Simulation summary

* molybdenum chromium aluminum carbide MoCr3Al2C2 (space group P3m1): r2SCAN+SOC density of states within about 0.2 eV of the Fermi level 0.675 states/eV per atom
* Ti-Mn-Cd compound TiMn2Cd (space group P4/mmm): TM (remark: doubtful) net moment 0.97 μB/atom
* GeSn3S5Te3 (space group P3m1): HSE06+D3(BJ) calculated band gap 0.00 eV
* Os2Fe4GaSn (space group Amm2), -1.2% biaxial strain in the (010) plane: LDA density of states within about 0.2 eV of the Fermi level 1.163 states/eV per atom, spin polarisation near the Fermi level -27.11 %, largest spin moment on one atom 1.967 μB
* BaAgAlF6 (space group P312): r2SCAN calculated band gap 3.48 eV
* RuLaGeSi (space group P2_1/m): vdW-DF3-opt1 calculated band gap 0.00 eV
* ordered Hf0.75Zr0.25P (space group P3m1): PBEsol density of states within about 0.2 eV of the Fermi level 0.254 states/eV per atom
* Zr6SiAs2 (space group P-62m): AM05 (remark: doubtful: it includes the strain energy of another functional's geometry) energy of formation -0.95 eV/atom
* Ti-Nb compound TiNb4 (space group C2/m): r2SCAN elastic Debye temperature 273.3 K
* HgAg2SiS2Te2 (space group C2): PBEsol energy of formation -0.19 eV/atom
* Nb6GaSn (space group Pm-3): AM05 calculated band gap 0.00 eV
* Ba-In compound BaIn (space group Cmcm): HSE06 (remark: doubtful: it relaxed to a cell whose proportions differ from the given one's by over 8%) energy of formation -0.47 eV/atom
* RuB (space group P-6m2): r2SCAN volume 10.1 Å³/atom
* Ta-Os compound Ta3Os (space group Pm-3n), +1.5% [110] uniaxial strain: LDA density of states within about 0.2 eV of the Fermi level 0.597 states/eV per atom
* tetragonal zircon BVO (space group I4_1/amd), (100)-plane biaxial strain: -1.6%: r2SCAN mean electron mass 1.32 m_e
* InCd2SbO6 (space group R3), +2.25% [0001] uniaxial strain: MACE-MPA-0 (machine-learned potential) energy relative to the unstrained cell 2.583 meV/atom, uniaxial stress, positive in tension 2.834 GPa